clean Cu(111) surface, reaction Cu(hfac)2 → Cu(hfac)* + hfac* (Cu(hfac)2 = bis(hexafluoroacetylacetonato)copper) at a full inhibitor layer of butanethiol (bound by BuSH → C4H9S* + ½ H2; 6.1 per nm²), 1.48 nm² cell by rev-vdW-DF2//r²SCAN+rVV10 (remark: not checked against measurements; a surface atom is drawn up, over an unknown barrier; from a constrained structure, not a true saddle) -> ETS relative to the separated reactants 1.15 eV, Ea from the adsorbed state 2.22 eV, ΔE‡ shift of the TS level by the inhibitor (inhibited − uninhibited, best site on each) 2.48 eV
a-Ta2O5 with an OH site density of 4.7 sites/nm², reaction MoCl5 → MoCl4* + Cl* at a full inhibitor layer of (dimethylamino)trimethylsilane (bound by SiMe3(NMe2) + H* → SiC3H9* + C2H7N; 3.9 per nm²), less one molecule per cell,, 1.27 nm² cell, gas at 10 Pa by transition-state theory on rev-vdW-DF2//r²SCAN+rVV10 (remark: not checked against measurements; a higher saddle may lie on the way; a product has no bond to the surface, and might desorb; an unconfirmed saddle; one patch of a glass that a learned potential made; the slab has a lower form; with estimated vibrations) -> log10(k_rev/s⁻¹) at 400 °C 3.0
bare TiN(100), reaction Ru(chd)(CO)3 → Ru(chd)(CO)2* + CO* (Ru(chd)(CO)3 = tricarbonyl(1,3-cyclohexadiene)ruthenium) at a full inhibitor layer of ethanol (bound by EtOH → C2H5O* + ½ H2; 6.7 per nm²), less one molecule per cell,, 1.78 nm² cell by r²SCAN+rVV10 (remark: an unconfirmed saddle) -> TS bond length of the reacting Ru–C pair 2.77 angstrom, TS bond length of the reacting C–Ti pair 2.39 angstrom
clean W(110) surface, reaction [C7H5O2]* + Hf(NMe2)4 → NMe2* + [C7H5O2]Hf(NMe2)3* (Hf(NMe2)4 = tetrakis(dimethylamido)hafnium) at a full inhibitor layer of benzoic acid (bound by PhCOOH → C7H5O2* + ½ H2; 2.0 per nm²), 1.48 nm² cell by r²SCAN+rVV10 -> TS bond length of the reacting Hf–O pair 2.16 angstrom, TS bond length of the reacting Hf–N pair 2.61 angstrom, TS bond length of the reacting N–W pair 2.57 angstrom
a-HfO2 (F coverage: 6.7 nm⁻²), reaction HfCl4 → HfCl3* + Cl* at a full inhibitor layer of aniline (bound by aniline → aniline*; 3.3 per nm²), 1.19 nm² cell by r²SCAN+rVV10 (remark: not checked against measurements; a surface atom is drawn up, over an unknown barrier; one patch of a glass that a learned potential made; the slab has a lower form) -> adsorbed-product state energy with respect to the isolated reactants -0.65 eV
clean Co(0001) surface, reaction Ru(tmm)(CO)3 → Ru(tmm)(CO)3* (between the inhibitors; Ru(tmm)(CO)3 = tricarbonyl(trimethylenemethane)ruthenium) at a full inhibitor layer of trimethoxy(propyl)silane (bound by Si(nPr)(OMe)3 → SiC6H15O3* + ½ H2; 1.4 per nm²), 1.47 nm² cell, gas at 10 Pa by transition-state theory on rev-vdW-DF2//r²SCAN+rVV10 (remark: not checked against measurements; from a constrained structure, not a true saddle; the top may be a constrained point on the way into the layer; with estimated vibrations) -> log10 of the rate constant from the adsorbed state in s⁻¹ at 250 °C 7.3
clean Ir(111) surface, reaction Hf(NMe2)4 → C8H23HfN4* + H* (by C-H scission; Hf(NMe2)4 = tetrakis(dimethylamido)hafnium) at a full inhibitor layer of aniline (bound by aniline → aniline*; 1.3 per nm²), less one molecule per cell,, 1.59 nm² cell, gas at 10 Pa by transition-state theory on r²SCAN+rVV10 (remark: not checked against measurements; assumes that the H is carried off; with estimated vibrations) -> lg(r_net / s⁻¹) per site, competing pathways excluded, T = 150 °C 4.1, lg(r_net / s⁻¹) per site, competing pathways excluded, T = 250 °C 4.1, lg(r_net / s⁻¹) per site, competing pathways excluded, T = 350 °C 4.0
clean Mo(110) surface, reaction Ta(NtBu)(NMe2)3 → C10H26N4Ta* + H* (by C-H scission; Ta(NtBu)(NMe2)3 = (tert-butylimido)tris(dimethylamido)tantalum) at a full inhibitor layer of aniline (bound by aniline → C6H6N* + ½ H2; 2.6 per nm²), 1.54 nm² cell, gas at 10 Pa by transition-state theory on r²SCAN+rVV10 (remark: not checked against measurements; an unconfirmed saddle; with estimated vibrations) -> log10 of the pre-exponential factor for the reaction from the adsorbed state in s⁻¹ at 250 °C 9.7, log10 of the rate constant from the adsorbed state in s⁻¹ at 250 °C -7.0
wurtzite CoO(0001) with 5.7 bridging OH per nm² (a model of cobalt's native oxide), carrying the product of Ru(dmbd)(CO)3 → Ru(dmbd)(CO)2* + CO, reaction Ru(dmbd)(CO)2* + H2 → Ru(dmbd)(CO)(H2)* + CO, 1.40 nm² cell by r²SCAN+rVV10 (remark: not checked against measurements; other bonds change too) -> adsorbed-product state energy with respect to the isolated reactants 0.68 eV, reaction energy from the separated reactants to the separated products 1.40 eV, desorption energy of the gaseous by-product 0.72 eV
methylated amorphous SiO2 (a model of SiOCH), with 2.8 Si-CH3 and 1.4 OH per nm², reaction O-H* + NiCp2 → O-Ni(C5H5)* + CpH (NiCp2 = bis(cyclopentadienyl)nickel) at a full inhibitor layer of (dimethylamino)trimethylsilane (bound by SiMe3(NMe2) + H* → SiC3H9* + C2H7N; 0.7 per nm²), 1.45 nm² cell by optB88-vdW//r²SCAN+rVV10 (remark: not checked against measurements; one patch of a glass that a learned potential made; the slab may have a lower form) -> ETS relative to the separated reactants 0.46 eV, Ea from the adsorbed state 1.23 eV, ΔE‡ shift of the TS level by the inhibitor (inhibited − uninhibited, best site on each) 0.43 eV, adsorbed-product state energy with respect to the isolated reactants -0.31 eV, reaction energy from the separated reactants to the separated products 0.62 eV
bare Ru(0001), reaction HfCp2Me2 → C12H15Hf* + H* (by C-H scission; HfCp2Me2 = bis(cyclopentadienyl)dimethylhafnium) at a full inhibitor layer of aniline (bound by aniline → C6H6N* + ½ H2; 1.9 per nm²), less one molecule per cell,, 1.57 nm² cell by r²SCAN+rVV10 -> qB(reacting Ru, TS) from Bader charge analysis 0.04 e, qB(reacting C, TS) from Bader charge analysis -0.30 e, qB(reacting H, TS) from Bader charge analysis 0.00 e
a-Al2O3 with an OH site density of 7.2 sites/nm², reaction WF6 → WF5* + F* at a full inhibitor layer of (dimethylamino)trimethylsilane (bound by SiMe3(NMe2) + H* → SiC3H9* + C2H7N; 2.7 per nm²), 1.11 nm² cell by r²SCAN+rVV10 (remark: one patch of a glass that a learned potential made; the slab has a lower form) -> TS bond length of the reacting W–O pair 2.05 angstrom, TS bond length of the reacting F–Al pair 2.04 angstrom, TS bond length of the reacting W–F pair 2.10 angstrom
bare Pt(111) versus amorphous SiO2 with 4.1 OH per nm², initial uptake of (2,4-dimethylpentadienyl)(ethylcyclopentadienyl)ruthenium with no inhibitor, precursor at 10 Pa by transition-state theory on rev-vdW-DF2//r²SCAN+rVV10 (no better than guessing on published processes) (remark: this method missed its lab check on sticking probabilities; first steps on ideal surfaces, not a film's selectivity; one patch of a glass that a learned potential made; the slab has a lower form; this approach missed its lab check on selectivity; uptake on Pt(111) may be too high; uptake on SiO2 is rough) -> log10 uptake rate on Pt(111) minus log10 uptake rate on SiO2 at 250 °C 8.1, log10 uptake rate on Pt(111) minus log10 uptake rate on SiO2 at 350 °C 6.6
bare Si0.5Ge0.5(100), with buckled dimers (p(2×2)), Si3H8 adsorbed, 1.22 nm² cell by r²SCAN+rVV10 (remark: one random arrangement of the alloy) -> adsorption-induced dipole moment per cell, positive if its positive end points away from the surface 0.33 e Å, ΔZPE for adsorption -0.01 eV, adsorption entropy ΔS_ads at 250 °C and 1 bar, harmonic approximation -170 J/(mol K)
clean NiSi(010) (Pnma setting, b the shortest axis), tetrakis(dimethylamido)hafnium adsorbed on a full inhibitor layer of butanethiol (bound by BuSH → C4H9S* + H*; 4.4 per nm²), less one molecule per cell,, 1.13 nm² cell by rev-vdW-DF2//r²SCAN+rVV10 (remark: not checked against measurements; crowded by its periodic images; the reference layer relaxed to a lower form; the slab has a lower form) -> molecular adsorption energy (negative if bound) -0.57 eV
(0001)-oriented hexagonal La2O3 with a hydroxyl-terminated surface carrying 10.0 OH sites per nm², MoO2Cl2 adsorbed on a full inhibitor layer of aniline (bound by aniline + OH* → C6H6N* + H2O; 3.3 per nm²), 1.20 nm² cell by transition-state theory on HSE06-D3(BJ)//r²SCAN+rVV10 (remark: not checked against measurements; the slab has a lower form; the surface has many forms, and lower ones may exist; with estimated vibrations) -> activation energy for molecular desorption from the Arrhenius equation at 400 °C 0.75 eV, log10 of the molecular desorption rate constant in s⁻¹ at 250 °C 9.2, log10 of the molecular desorption rate constant in s⁻¹ at 400 °C 10.8, log10 of the molecular desorption rate constant in s⁻¹ at 550 °C 11.8